We ran LDA on Br3CsIn in R-3 and found that its direction-averaged hole mass m_h (harmonic mean) is 0.533 m_e.